Simulation summary

Mg₄PtPdGe₂, (11-20)-oriented slab, ~9 Å thick, outermost Mg replaced by Hg
functional: DFT (r2SCAN)
work function: 4.49 eV

IrCu3Al6, (11-20) film, about 8 Å thick, with Ti for the outermost Al
functional: DFT (LDA)
remark: doubtful
work function: 3.66 eV

Ti₂Pt in I4/mmm, (1 0 0) facet, film thickness 11.0 Å
functional: MS-PBEl
work function: 3.65 eV

AgFeO2, (001) film, about 10 Å thick (on the ordered crystal's own axes), with Na for the outermost Ag
functional: DFT (r2SCAN)
remark: doubtful
work function: 3.08 eV

BaRh₂Sb in R-3m, (11-20) facet, film thickness 6.7 Å
functional: hybrid DFT (HSE06)
work function: 3.42 eV

K₂NaCdF₆ in I4/m, (1 0 0) facet, film thickness 6.0 Å
functional: r²SCAN+SOC
work function: 7.95 eV

CaAuZn₃ in I4mm, (1 0 0) facet, film thickness 4.1 Å
functional: DFT (r2SCAN)
work function: 3.48 eV

Mg4Pt2Ga3, (100) film, about 14 Å thick (on the ordered crystal's own axes)
functional: rVV10
work function: 3.34 eV

Ta₂W₂C₃Si in C2/m, (0 1 0) facet, film thickness 4.6 Å
functional: DFT (PBEsol)
work function: 4.63 eV

AgCu2GaS4 in Pmn21, (110) surface, 9.7 Å film
functional: GAM
work function: 5.83 eV

Cu₂Sn₃, (0001)-oriented slab, ~13 Å thick, outermost Sn replaced by Sb
functional: DFT (r2SCAN)
remark: doubtful
work function: 4.74 eV

Mg3PtAu2 in P4/mmm, (110) surface, 9.0 Å film
functional: r²SCAN+SOC
work function: 4.10 eV

Mn₂Co in I4₁/amd, (0 0 1) facet, film thickness 20.8 Å
functional: DFT (PBEsol)
remark: not the ground state; doubtful
work function: 4.58 eV

RuIr3Co, (001) film, about 10 Å thick (on the ordered crystal's own axes), with Ni for the outermost Ir
functional: DFT (PBEsol)
work function: 4.83 eV

Fe2Pt2Ni5 in C2/m, (001) surface, 12.5 Å film
functional: DFT (PBEsol)
work function: 5.23 eV

Mo₂CoNi in I4/mmm, (1 0 0) facet, film thickness 3.7 Å
functional: PBEsol+SOC
work function: 4.46 eV